DFT results

At the HSE06-D3(BJ)//r2SCAN+rVV10 level, the reaction O-H* + SiI4 → O-SiI3* + HI (first ligand exchange) on (101) surface of α-cristobalite SiO2 with 4.9 Q³ silanols per nm² (1.63 nm² cell) (remark: not checked against measurements) shows an adsorption energy E_ads of the reactant (negative = exothermic) of -0.89 eV, a ΔE_rxn (separated reactants → separated products) of -0.61 eV, a ΔE_rxn (separated reactants → separated products, best site found) of -0.81 eV, a pre-desorption reaction energy E_rxn (vs. separated reactants) of -1.12 eV and a gaseous product desorption energy of 0.51 eV.